GGA-PBEsol run on Zr6FeAs2 [#157] finished: electronic DOS in a window of about ±0.4 eV centered on the Fermi energy = 0.890 states/eV per atom